First-principles data

When TaW4CN4 in P-6m2 (+3% biaxial strain in the (0001) plane) is calculated with PBE, the energy relative to the unstrained cell is 37.37 meV/atom and the mean in-plane stress, positive in tension is 18.37 GPa.
We ran PBEsol on a nanosheet of S₂Se₂SnZr (+1% in-plane biaxial strain) and found that its mean distance to the nearest neighbour is 2.612 Å, its height between the outermost atoms is 3.199 Å, its shortest distance from S to its first shell of neighbours is 2.556 Å and its longest distance from S to its first shell of neighbours is 2.655 Å.
We ran GW (G0W0 from PBE) on rhombohedral GeSi₃ in R3m ((0001) plane strained biaxially by +2.4%, remaining dimensions unchanged) and found that its theoretical band gap is 1.0 eV.
When trigonal CdS₂Zn in P3m1 (+3% isotropic strain within the (0001) plane) is calculated with PBE, the hole mass (harmonic mean over directions) is 0.378 m_e, the energy relative to the unstrained cell is 12.35 meV/atom and the mean in-plane stress, positive in tension is 2.939 GPa.
When cubic Br₃CsSn in Pm3̄m is calculated with PBEsol+D3 (remark: doubtful: the gap is so narrow that the bands may be crossed or inverted), the theoretical smallest direct gap is 0.027 eV.
When tetragonal Ge₇Pb in I4̄2m is calculated with PBE, the formation energy is 0.1 eV/atom.
We ran PBEsol on tetragonal H₈InN₄Rb in P4/n and found that its volume is 11 Å³/atom.
We ran PBE on orthorhombic GaN₂Sc in Pmmn and found that its density is 5.542 g/cm³, its mean distance to the nearest neighbour is 2.154 Å, its lattice constant a is 3.114 Å, its lattice constant b is 4.490 Å, its lattice constant c is 6.116 Å and its mean distance from the Ga site to its 6 nearest neighbours is 2.179 Å.
When hexagonal HgS₂Sn in P6̄m2 is calculated with optB88-vdW, the volume is 31 Å³/atom.
We ran PBEsol on hexagonal Na₂O₄SnSr in P6̄m2 (remark: doubtful: it includes the strain energy of another functional's geometry) and found that its formation energy is -1.8 eV/atom.
We ran SevenNet-l3i5 (machine-learned potential) on rhombohedral AlGaLu₂O₆ in R3 and found that its volume is 11 Å³/atom.
We ran PBEsol on tetragonal CsNaTe in P4/nmm (remark: without LO-TO splitting) and found that its highest zone-center phonon frequency is 171 cm-1.